a-SiO2 surface at a coverage of 4.1 OH/nm², band of the rock of CH3 bonded to N (mixed with the antisymmetric N-C stretch of CH3 bonded to N; the 2nd highest in wavenumber of 4 such; 2 modes per cell) at the reacting site before the step O-H* + O-SiMe2(NMe2)* → (O)2SiMe2* + HNMe2 (earlier: SiMe2(NMe2)2 binds at O-H and loses NMe2 as HNMe2), 1.5 nm² surface cell / rev-vdW-DF2 (remark: such values missed their lab check in r2SCAN+rVV10; one small patch, and a learned potential made the glass) / intensity-weighted band centre (harmonic) 1142 cm-1